Simulation summary

[a learned potential] melt-quenched amorphous Te0.344Ge0.31As0.27Se0.076: mass density ρ_m = 5.019 g/cc, atomic number density = 32.62 atoms/nm³, ⟨CN⟩ = 2.96